Q: What does r2SCAN give for Ag4 La5 (0 1 0) (space group C2/m, monoclinic) (film thickness 4.0 Å)?
A: The mean distance to the nearest neighbour is 3.037 Å, the distance between the film's outermost nuclei is 2.831 Å and the shortest distance between two atoms is 2.921 Å.

Task: estimate the PBEsol result for La4 Mg4 N4 O3 S1 (space group Cm, monoclinic) (remark: doubtful: the cell and its end members may not have kept one structure).
Answer: energy of mixing from MgLaNO and MgLaNS in the Pmc21 structure 71.80 meV/atom

Task: estimate the r2SCAN-L result for a neutral V-on-Ru antisite in VRuIr6 (space group P4/mmm) (32-atom cell, from the pure elements) (remark: doubtful: it includes the strain energy of another functional's geometry).
Answer: defect formation energy -1.95 eV

Task: estimate the PBEsol result for the neutral Pb_Se defect (site 1 of 2) in ordered PbSe0.6Te0.4 (space group Immm, orthorhombic) (30 atoms per supercell, pure elements as reference).
Answer: defect formation energy 2.53 eV

Task: estimate the r2SCAN result for the Au_Ge defect in chalcopyrite CdGeP2 (space group I-42d, tetragonal) (1-in-10 replacement).
Answer: substitution energy 2.16 eV

Task: estimate the PBEsol result for Bi1 In4 La3 O12 (space group Pm, monoclinic).
Answer: hole mass (harmonic mean over directions) 2.603 m_e and energy of mixing from LaInO3 and BiInO3 in the Pnma structure 1.654 meV/atom

Q: What does PBEsol give for the (100) surface of MgZrAg (space group P4/nmm) (11.5 Å film)?
A: The density of states within about 0.2 eV of the Fermi level is 0.699 states/eV per atom.

As measured, bulk Bi2 Se1 Te2 (R-3m) has a band gap of 0.3 eV.
Task: estimate the LDA result for Bi2 Se1 Te2 (0 1 0) (space group P2_1/m, monoclinic) (film thickness 8.7 Å) (remark: doubtful: the cells may differ in a second way, such as a distortion that only some of them made, so their differences needn't come from the stated change).
Answer: calculated smallest direct gap 0.510 eV

Task: estimate the r2SCAN result for the neutral S_Se defect in ordered PbSnS1.5Se0.5 (space group P4mm, tetragonal) (supercell of 32 atoms).
Answer: mean outward shift of the defect site's first shell of neighbours -0.050 Å and largest shift of a host atom 0.242 Å

Q: What does TASK give for Sn1 Ta3 (space group P4/mmm, tetragonal)?
A: The density of states within about 0.4 eV of the Fermi level is 0.606 states/eV per atom.

Q: What does PBEsol give for B4 Co3 Rh5 Zn4 (space group P1, triclinic)?
A: The energy of formation is -0.33 eV/atom.

Q: What does r2SCAN give for the neutral Si_Sc defect in Sc3 Si5 (space group P31m, trigonal) (supercell of 24 atoms) (remark: doubtful: the average over energy may be far from the value at the Fermi level itself, and can even change the other way)?
A: The density of states within about 0.4 eV of the Fermi level is 0.338 states/eV per atom.

Task: estimate the r2SCAN result for Ge2 Sr1 (11-20) (space group R-3m, rhombohedral) (film thickness 6.2 Å).
Answer: work function 3.17 eV

Q: What does HSE06 give for the W_Nb defect in Bi1 Nb2 Pd9 (space group P4/mmm, tetragonal) (1-in-4 replacement)?
A: The density of states within about 0.4 eV of the Fermi level is 0.509 states/eV per atom.

Q: What does r2SCAN+SOC give for Bi2 Hg1 Sn2 (space group P4/mbm, tetragonal)?
A: The energy of formation is 0.17 eV/atom.

Task: estimate the PBEsol result for the neutral V_Y defect (16-fold site) in Rh1 Si3 Y3 (space group P-1, triclinic) (supercell of 28 atoms).
Answer: density of states within about 0.4 eV of the Fermi level 0.603 states/eV per atom